Simulation summary

bare Mo(110), surface Mo atom (bonded to 2 H and 10 Mo, and to 2 C of the adsorbate; level with the adsorbate-free surface's top heavy atom) beside reacted SiH3(NEt2) (split into C4H11NSi (on Mo) and 2 × H (on Mo)), coverage 0.89 per nm² by r²SCAN ΔSCF on r²SCAN+rVV10 geometries (remark: its lab check passed, but had no case like this; other products may be lower) -> core-level Mo 3d5/2 binding energy (from the Fermi level, calibrated to one measured line) 227.93 eV, core-level Mo 3d5/2 binding-energy shift (relative to the substrate's own line) 0.03 eV, initial-state part of the Mo 3d5/2 shift (relative to the substrate's own line) 0.22 eV, final-state (screening) part of the Mo 3d5/2 shift (relative to the substrate's own line) -0.19 eV
wurtzite AlN (space group P63mc), Cr on Al's site, charge +2, spin 1/2, about Cs symmetry, nucleus: Al with 4 N at 1.87 to 1.98 Å, 3.12 Å from the atom with the most spin by HSE06 (remark: the isotropic part lacks core polarization) -> principal ²⁷Al hyperfine value (smallest in size) 3.50 MHz, principal ²⁷Al hyperfine value (middle in size) 4.56 MHz, principal ²⁷Al hyperfine value (largest in size) 5.71 MHz
gas-phase dissociative ionization e⁻ + In(NH2)(NHtBu)2 → In(NH2)(NHtBu)⁺ + NHtBu + 2 e⁻ by r²SCAN-D4//ωB97X-D3(BJ) (remark: not checked against measurements) -> thermochemical threshold energy at 0 K 8.81 eV
amorphous indium-gallium oxide (2:1 In:Ga), In atom (bonded to 5 O; to 4 O without the defect; 3.37 Å from the defect) at interstitial H (charge -1; as H on metal; nearest metals In at 1.7 Å, In at 2.7 Å, In at 2.9 Å, In at 3.3 Å and In at 3.4 Å) by LAK on r²SCAN geometries (remark: such values missed their lab check, which had only other elements; a learned potential made the glass; usually not the lowest form at this charge; includes a lasting rearrangement of the glass; the sign means little, as η is near 1) -> quadrupole coupling C_Q of ¹¹⁵In 154 MHz
gaseous InCl3(py), name: trichloro(pyridine)indium by binary-encounter-Bethe (BEB) theory on Hartree-Fock orbitals with an ωB97M-V threshold (remark: not checked against measurements) -> electron-impact ionization rate coefficient (Maxwellian electrons, kT = 2 eV) 5e-16 m³/s, electron-impact ionization rate coefficient (Maxwellian electrons, kT = 3 eV) 4.5e-15 m³/s
transition state for gas-phase abstraction from GeH4 by atomic oxygen to give GeH3 and OH, on the S = 1 surface by ωB97X-D3(BJ) -> magnitude of the imaginary frequency 212 cm-1, total Hirshfeld charge on the first reactant's atoms 0.08 e, net spin population on the first reactant's atoms 0.25
third transition state in the aqueous oxidation of the Si-Si bond of SiF3-SiF3 (a cluster model of silicon) by peracetic acid, 3 further explicit waters, etchant at 1 mol/L, multistep oxidation; at this point: H transfer by ωB97M-V/SMD//B3LYP-D4 -> Si-Si Wiberg bond order (bond to the leaving group) 0.79, intrinsic atomic orbital charge on the central Si 1.54 e, intrinsic atomic orbital charge on the leaving Si 1.59 e
clean InP(110), reaction Si2H6(g) → SiH3* + SiH3* (dissociative adsorption; SiH3 goes to the In atom and SiH3 to the P atom) at two top atoms that face each other across a trough (bare In and bare P), 1.47 nm² cell by r²SCAN+rVV10 (remark: its k-points omit Γ, so the gap may be too wide) -> highest occupied level of the slab (before the step, relative to vacuum) -5.61 eV, lowest unoccupied level of the slab (before the step, relative to vacuum) -3.66 eV
H3PO4-assisted hydrolysis of the Si–N bond in the silicon nitride cluster model Si(NH2)3-NH2 in aqueous solution, microsolvated by 3 extra waters, 1 mol/L etchant, associative route by ωB97M-V/SMD//B3LYP-D4 (remark: this method missed its lab check; in ωB97M-V/SMD it lies below a neighboring minimum, so is no barrier from that side) -> Gibbs energy of the second transition state relative to the separated reactants (2 H transfers, 25 °C) -17.6 kJ/mol
amorphous indium-zinc oxide (2:1 In:Zn), O atom (bonded to 2 In and 2 Zn; to 1 In and 2 Zn without the defect; 3.53 Å from the defect) at an O vacancy holding one H (charge +1; as H on metal; the missing O was bonded to 2 In and 1 Zn; nearest metals Zn at 1.8 Å, In at 2.1 Å, In at 2.6 Å, In at 3.7 Å and Zn at 3.8 Å) by HSE06 on r²SCAN geometries (remark: such values missed their lab check; a learned potential made the glass; includes a lasting rearrangement of the glass) -> quadrupole coupling C_Q of ¹⁷O 5.45 MHz
amorphous indium gallium zinc oxide with an atomic ratio of In:Ga:Zn = 2:3:1, Ga atom (bonded to 4 O; to 5 O without the defect; 3.69 Å from the defect) at interstitial H (charge -1; as H on metal; nearest metals In at 1.9 Å, In at 2.0 Å, Ga at 3.0 Å, Ga at 3.2 Å and In at 3.4 Å) by r2SCAN (remark: not checked against measurements; a learned potential made the glass; the structure isn't a minimum in HSE06; usually not the lowest form at this charge; without the cell's charged background, about 0.2 eV higher per unit of positive charge; with the core hole its sign may differ) -> initial-state Ga 1s binding-energy shift (relative to its element's mean in the defect-free film) -0.34 eV, initial-state Ga 1s binding-energy shift (relative to the same atom without the defect) 0.03 eV
gaseous Mo(CO)5(PMe3), name: pentacarbonyl(trimethylphosphine)molybdenum by G0W0@ωB97X-D3(BJ)//ωB97X-D3(BJ) (remark: not checked against measurements) -> binding energy of occupied level 7 (counted from the highest, with levels of like energy grouped) 14.3 eV, binding energy of occupied level 8 (counted from the highest, with levels of like energy grouped) 14.6 eV, binding energy of occupied level 9 (counted from the highest, with levels of like energy grouped) 15.0 eV, binding energy of occupied level 10 (counted from the highest, with levels of like energy grouped) 15.1 eV, binding energy of occupied level 11 (counted from the highest, with levels of like energy grouped) 15.3 eV, binding energy of occupied level 12 (counted from the highest, with levels of like energy grouped) 15.4 eV
elementary step C2H2* → CHC* + H* on the Al/Cu-terminated η2-CuAl(001) surface, with cell axes ordered b < c < a by optB88-vdW//rev-vdW-DF2 (remark: the same calculation in rev-vdW-DF2 missed its lab check) -> activation barrier from the adsorbed reactant 1.65 eV, energy of the transition state relative to the gas-phase reactant -0.52 eV
surface step Ru(C6H6)(ads) → Ru(ads) + C6H6(ads) on RuAl(110) with mixed Al/Ru termination by harmonic transition-state theory on rev-vdW-DF2 (remark: this method missed its lab check on barriers) -> log10 of the forward rate constant in s⁻¹ (200 °C) 1.5, log10 of the forward rate constant in s⁻¹ (300 °C) 3.3, log10 of the forward rate constant in s⁻¹ (400 °C) 4.5, log10 of the backward rate constant in s⁻¹ (300 °C, per site at unit coverages) 8.6
Si_Ru substitutional defect in amorphous Ru50Ti50, averaged over sites by PBEsol on r²SCAN geometries (remark: the same calculation in r2SCAN missed its lab check; a learned potential made the glass; sites were chosen for an easy hop of the host's atom) -> activation energy of the vacancy hop relative to Ru's own (barrier difference less binding) -0.03 eV
the product complex of the gas-phase protolysis RhCp(CO)2 + CH3SH → Rh(CH3S)(CO)2 + CpH, singlet by ωB97X-D3(BJ) -> Rh-C distance (bond that the reaction breaks) 2.34 Å, Rh-C Mayer bond order (bond that the reaction breaks) 0.72, H-S distance (bond that the reaction breaks) 4.94 Å, H-S Mayer bond order (bond that the reaction breaks) 0.00, Rh-S distance (bond that the reaction forms) 2.31 Å, Rh-S Mayer bond order (bond that the reaction forms) 0.82
clean InAs(001)-(2×4)β2, reaction Al(CH3)3(g) → Al(CH3)2* + CH3* (dissociative adsorption; Al(CH3)2 goes to the As atom and CH3 to the In atom) at a threefold atom at the trench's edge and the dimer atom that it bears (bare In and bare As), 2.96 nm² simulation cell by r²SCAN+rVV10 (remark: not checked against measurements) -> adsorption energy before reaction (negative if bound) -1.01 eV, reaction energy (from the separated reactants to the product) -0.91 eV
zircon-type HfSiO4, vacant Si site (Va(Si)), charge +2, spin 2, about Cs symmetry, nucleus: Si with 5 O at 1.65 to 1.86 Å, part of the defect, 3.28 Å from the atom with the most spin by DD-PBE0 on HSE06 geometries (remark: a lower, rearranged state exists; the state is in doubt; the isotropic part lacks core polarization) -> isotropic ²⁹Si hyperfine coupling a 10.3 MHz, axial ²⁹Si hyperfine coupling b (A∥ = a + 2b) -0.13 MHz
product complex (PC) for the ligand exchange NbH2Cl3(g) + AlH3(g) → NbH3Cl2(g) + AlH2Cl(g), S = 0 by ωB97X-D3(BJ) -> Al-Cl distance (bond that the reaction forms) 2.16 Å, Al-Cl Mayer bond order (bond that the reaction forms) 0.95
alpha-Al2O3 (space group R-3c), Rh on Al's site, charge -2, spin 1, about C3 symmetry, nucleus: O with 4 Al at 1.84 to 2.00 Å, 4.83 Å from the atom with the most spin, mean of 3 alike by HSE06 -> isotropic ¹⁷O hyperfine coupling a -1.34 MHz, axial ¹⁷O hyperfine coupling b (A∥ = a + 2b) -0.29 MHz, quadrupole coupling eQVzz/h of ¹⁷O 3.04 MHz, field-gradient asymmetry η 0.42, net spin on the atom (in its Voronoi cell) 0.003 electrons, net p spin on the atom (in its PAW sphere) 0.002 electrons
amorphous indium-gallium oxide (1:2 In:Ga), O atom (neighbours In at 2.08 Å (which has 5 O), In at 2.09 Å (5 O), In at 2.15 Å (5 O)), pristine, quenched model 3 by r²SCAN ΔSCF (remark: not checked against measurements; a learned potential made the glass) -> core-level O 1s binding-energy shift (relative to its element's mean in the defect-free film) -0.67 eV
HfO2 (space group Pca21, #29), C–vacancy complex (C(O)–Va(O)), charge +3, spin 1/2, on the O site with 3 Hf at a mean 2.10 Å and the O site with 4 Hf at a mean 2.18 Å, about C1 symmetry, nucleus: O with 3 Hf at 2.03 to 2.14 Å, 2.66 Å from the atom with the most spin by r²SCAN on HSE06 geometries (remark: the electron may be partly the host's own; in a test radical the isotropic part was over 25% off the all-electron value) -> isotropic ¹⁷O hyperfine coupling a -18.6 MHz, axial ¹⁷O hyperfine coupling b (A∥ = a + 2b) -5.60 MHz
SnF4 surface with (001) orientation, reaction Sn(HCOO)2* + F* + HCOOH(g) → Sn(HCOO)3* + HF(g) at a top Sn atom (originally bonded to 6 F), in-plane supercell area: 1.65 nm2 by rev-vdW-DF2//r²SCAN+rVV10 (remark: not checked against measurements) -> reaction energy of the ligand's uptake 0.14 eV
Si4O5N2 in non-crystalline form, reaction Si-N + HCl → Si-Cl + H-N of one molecule with one Si-N bond, product, representative 1.73 Å bond, attacked Si with 2 O + 2 N neighbours, leaving N with 3 Si neighbours at 107° and 129° to the bond by r²SCAN+rVV10 (remark: a learned potential made the glass; the attacked bond doesn't fully break) -> Bader charge of the attacked Si 3.14 e, Bader charge of the leaving N -2.06 e, Bader charge of the molecule's Cl -0.75 e, Bader charge of the transferred H 0.49 e